Calculated properties

Mo(110), with half a layer of O in threefold hollows (2×1), N atom (bonded to H and 2 C) of intact adsorbed imidazole, coverage 0.89 per nm² by PBEsol ΔSCF on r²SCAN+rVV10 geometries (remark: not checked against measurements; at best metastable, as a reacted form is lower) => core-level N 1s binding-energy shift (relative to N bonded to H and 2 C in gaseous imidazole, after adding the adsorbate-free surface's work function) -0.41 eV
α-cristobalite SiO2(101) with 4.9 single silanols per nm², N atom (in BClH2N; bonded to 2 H and B; accepting an H bond from O, donating an H bond to O) of the adsorbed product of the step O-BCl2* + NH3 → O-BCl(NH2)* + HCl (earlier: BCl3 binds at O-H and loses Cl as HCl), coverage 0.61 per nm² by HSE06 ΔSCF on r²SCAN+rVV10 geometries (remark: not checked against measurements; the product may have lower forms) => ΔBE(N 1s) vs. gas-phase NH3 (reference N bonded to 3 H) -0.39 eV
beta-Si3N4 [P63/m], As on Si's site, charge -1, atom: N with 2 Si at 1.62 Å, 1.8 Å from the defect by HSE06 ΔSCF on r²SCAN geometries (remark: such values missed their lab check) => N 1s core-level shift relative to the same site in the perfect crystal -3.11 eV, N 1s XPS chemical shift vs. the mean of all nitrogen sites in the defect-free crystal -3.41 eV
clean amorphous InGaZnO4, N atom (bonded to 2 C and Ti, and to Ga of the surface) of intact adsorbed Ti(NMe2)4, coverage 0.86 per nm² by HSE06 ΔSCF on r²SCAN+rVV10 geometries (remark: not checked against measurements; one small patch, and a learned potential made the glass; at best metastable, as a reacted form is lower) => ΔBE(N 1s) vs. N bonded to 2 C and Ti in Ti(NMe2)4(g) 1.28 eV
(0001) surface of ruthenium with every fcc hollow occupied by one hydrogen atom, N atom (bonded to 3 Ru of the surface) of adsorbed atomic N, coverage 0.99 per nm² by PBEsol ΔSCF on r²SCAN+rVV10 geometries (remark: not checked against measurements; at best metastable, as a reacted form is lower; a bond of the surface opens) => N 1s binding energy shift relative to N bonded to 3 H in gas-phase NH3, with the work function of the adsorbate-free surface added -3.67 eV
clean W(110), N atom (in C8H24N4Ta; bonded to 2 C and Ta) of reacted Ta(NMe2)5 (split into C8H24N4Ta (on W) and C2H6N (on W)), coverage 0.88 per nm² by RPBE ΔSCF on r²SCAN+rVV10 geometries (remark: not checked against measurements; other products may be lower; the hole is probably overscreened in this small cell; a charge-transfer final state, so the main line may lie higher) => N 1s BE shift (adsorbate-free surface WF added, ref. avg. of inequivalent N atoms bonded to 2 C and Ta in PDMAT gas) -0.04 eV
wurtzite GaN [P63mc], Sn on Ga's site next to interstitial H, charge 0, atom: N with 4 Ga at 1.92 to 1.97 Å, 2.3 Å from the defect by PBEsol ΔSCF on r²SCAN geometries (remark: such values missed their lab check) => ΔEB(N 1s) relative to the perfect crystal -0.25 eV
4H-SiC [P63mc], N on C's site next to interstitial O, 4H polytype, charge -1, on the C site with 4 Si at 1.89 Å, atom: N with 4 Si at 1.76 to 2.07 Å and 1 O at 2.23 Å, part of the defect by HSE06 ΔSCF on r²SCAN geometries (remark: such values missed their lab check) => ΔEB(N 1s) relative to N_C (q = +1) -2.04 eV
sinoite (Si2N2O), hydrogen-vacancy pair (H_i–v_Si), charge -3, atom: N with 2 Si at 1.62 Å, 1.8 Å from the defect by HSE06 ΔSCF on r²SCAN geometries (remark: such values missed their lab check) => ΔEB(N 1s) relative to the perfect crystal -4.57 eV
w-AlN, boron-on-aluminum substitution (B_Al), charge 0, atom: N with 1 B at 1.68 Å and 3 Al at 1.93 to 1.94 Å, 1.7 Å from the defect by PBEsol ΔSCF on r²SCAN geometries (remark: such values missed their lab check) => ΔEB(N 1s) relative to the perfect crystal 0.26 eV
hydroxylated monoclinic ZrO2(-111) surface (4.5 bridging OH/nm²), N atom (in C6H18N3O3Zr; bonded to 2 C and Zr) of the adsorbed product of the step O-Zr(NMe2)3* + O3 → O-Zr(NMe2)2(NMeCH2-OOOH)* (earlier: Zr(NMe2)4 binds at O-H and loses NMe2 as HNMe2), coverage 0.75 per nm² by HSE06 ΔSCF on r²SCAN+rVV10 geometries (remark: not checked against measurements; the product may have lower forms) => N 1s CLS (reference: N coordinated to 2 C and 1 Zr in a free Zr(NMe2)4 molecule) -0.49 eV
h-BN, aluminum-on-boron substitution (Al_B), at the measured lattice, charge 0, atom: N with 2 B at 1.41 Å and 1 Al at 1.75 Å, 1.7 Å from the defect by PBEsol ΔSCF on r²SCAN geometries (remark: such values missed their lab check) => ΔEB(N 1s) relative to the perfect crystal -1.23 eV
clean hexagonal La2O3(0001), N atom (in C2H6N; bonded to 2 C, and to 2 La of the surface) of the adsorbed product of the step SiMe3(NMe2) → SiMe3* + NMe2*, coverage 0.83 per nm² by r²SCAN ΔSCF on r²SCAN+rVV10 geometries (remark: not checked against measurements; the product may have lower forms; a little less sure, as it converged slowly) => N 1s core-electron binding energy (CEBE) relative to that of N with 2 C and one Si as bonded neighbours in the free Me3SiNMe2 molecule -2.12 eV, ΔBE_FS(N 1s) (final-state term, vs N bonded to 2 C and Si in gas-phase Me3SiNMe2) -1.64 eV
clean (010)-oriented NiSi surface (Pnma convention, b shorter than a and c), N atom (in C3H10AlN; bonded to 3 C and Al) of reacted AlH3(NMe3) (split into C3H11AlN (on Ni and Si) and H (on Si)), coverage 0.89 per nm² by r²SCAN ΔSCF on r²SCAN+rVV10 geometries (remark: not checked against measurements; the thin slab distorts; the surface is metastable, as it has a lower form; other products may be lower; the hole is probably overscreened in this small cell) => core-level N 1s binding-energy shift (relative to N bonded to 3 C and Al in gaseous AlH3(NMe3), after adding the adsorbate-free surface's work function) -0.42 eV, final-state (screening) part of the N 1s shift (relative to N bonded to 3 C and Al in gaseous AlH3(NMe3), after adding the adsorbate-free surface's work function) -1.86 eV
H/Si0.5Ge0.5(100)-(2×1) with two H per dimer, one on each atom, N atom (in N2, which has no bond to the surface; bonded to N; one of 2 alike) of reacted N2O (split into N2 (with no bond to the surface) and O (on Si)), coverage 0.82 per nm² by PBEsol ΔSCF on r²SCAN+rVV10 geometries (remark: not checked against measurements; one random arrangement of the alloy; other products may be lower; less sure, as electrons probably drifted into a level that the hole pulls down; a charge-transfer final state, so the main line may lie higher) => N 1s binding energy minus that of N bonded to N in gaseous N2O -2.76 eV
hydroxylated anatase TiO2 (001) facet with 4.7 singly coordinated OH groups per nm², N atom (in C4H12N, which has no bond to the surface; bonded to 3 H and C; donating 2 H bonds to O) of reacted BuNH2 (turned into C4H12N (with H from the slab, with no bond to the surface)), coverage 0.78 per nm² by r²SCAN ΔSCF on r²SCAN+rVV10 geometries (remark: not checked against measurements; the real surface's full reconstruction is left out; other products may be lower) => core-level N 1s binding-energy shift (relative to N bonded to 2 H and C in gaseous BuNH2) 2.49 eV, initial-state part of the N 1s shift (relative to N bonded to 2 H and C in gaseous BuNH2) 3.93 eV, final-state (screening) part of the N 1s shift (relative to N bonded to 2 H and C in gaseous BuNH2) -1.44 eV
clean Ir(111), N atom (bonded to 3 H, and to Ir of the surface) of intact adsorbed NH3, coverage 0.98 per nm² by RPBE ΔSCF on r²SCAN+rVV10 geometries (remark: not checked against measurements) => N 1s binding energy shift relative to N bonded to 3 H in gas-phase NH3, with the work function of the adsorbate-free surface added -0.05 eV
amorphous Al2O3 surface with OH at an areal density of 7.2 nm⁻², N atom (bonded to 2 H and N; donating an H bond to O) of intact adsorbed N2H4, coverage 0.90 per nm² by HSE06 ΔSCF on r²SCAN+rVV10 geometries (remark: not checked against measurements; one small patch, and a learned potential made the glass; the surface is metastable, as it has a lower form) => N 1s binding energy shift relative to N bonded to 2 H and N in gas-phase N2H4 0.33 eV
clean CoSi2(111) surface with Si–Co–Si trilayer termination, N atom (in C3H10AlN; bonded to 3 C and Al) of reacted AlH3(NMe3) (split into C3H11AlN (on Co and Si) and H (on Co)), coverage 0.91 per nm² by PBEsol ΔSCF on r²SCAN+rVV10 geometries (remark: not checked against measurements; other products may be lower; the hole is probably overscreened in this small cell) => core-level N 1s binding-energy shift (relative to N bonded to 3 C and Al in gaseous AlH3(NMe3), after adding the adsorbate-free surface's work function) -0.03 eV
pristine p(2×2)-reconstructed Si(100) with buckled dimers, N atom (bonded to 3 H, and to Si of the surface) of intact adsorbed NH3, coverage 0.85 per nm² by PBEsol ΔSCF on r²SCAN+rVV10 geometries (remark: not checked against measurements) => ΔBE(N 1s) vs. gas-phase NH3 (reference N bonded to 3 H) 1.17 eV
amorphous Al2O3 between TiN(001) electrodes with 5.2 more O per nm², N atom (bonded to 5 Ti at 2.04 to 2.17 Å; 4.0 Å from the defect's centre; in the electrode's outer plane) at La on Al's site (3.6 Å into the amorphous Al2O3 from the electrode's outer plane) in a stack by PBEsol ΔSCF on r²SCAN geometries (remark: atoms' shifts narrowly missed their lab check; one small model of the interface; the stack has a lower, rebuilt form; includes a wider rearrangement of the stack; atoms move off their sites) => EB(N 1s, with defect) − EB(N 1s, same atom without defect) -0.13 eV, initial-state component of the N 1s CLS vs. the same atom in the defect-free cell -0.10 eV, final-state contribution to the N 1s core-level shift relative to the same atom without the defect -0.03 eV
monoclinic HfO2(-111) hydroxylated to 2.3 bridged and 2.3 terminal OH groups/nm², N atom (in C3H8HfN; bonded to 2 C and Hf) of the adsorbed product of the step O-H* + (O)2Hf(NEtMe)2* → (O)3Hf(NEtMe)* + HNEtMe (earlier: Hf(NEtMe)4 binds at O-H and loses NEtMe as HNEtMe, then the grafted group loses NEtMe as HNEtMe to another O-H), coverage 0.76 per nm² by HSE06 ΔSCF on r²SCAN+rVV10 geometries (remark: not checked against measurements; the product may have lower forms) => N 1s core-level shift relative to N bonded to 2 C and one Hf in gas-phase Hf(NEtMe)4 0.08 eV
coherent epitaxial film of Al0.25Ga0.75N on the (0001) surface of GaN, N atom (bonded to 4 Ga at 1.91 to 1.97 Å; 2.4 Å from the defect's centre; 6.1 Å into the GaN from the interface at the N face (000-1) of GaN) at interstitial H (charge -1; 5.5 Å into the GaN from the interface at the Ga face (0001) of GaN) in a stack by HSE06 ΔSCF (remark: atoms' shifts narrowly missed their lab check; one small model of the interface; the alloy is an ordered stand-in) => EB(N 1s, with defect) − EB(N 1s, same atom without defect) -0.81 eV
bare C54-phase TiSi2(001), N atom (bonded to 2 Si and 3 Ti of the surface) of reacted NF3 (split into N (on Si and Ti), F (on Si) and 2 × F (on Ti)), coverage 0.64 per nm² by PBEsol ΔSCF on r²SCAN+rVV10 geometries (remark: not checked against measurements; the thin slab distorts; the surface is metastable, as it has a lower form; other products may be lower) => N 1s binding energy shift relative to N bonded to 3 F in gas-phase NF3, with the work function of the adsorbate-free surface added -12.59 eV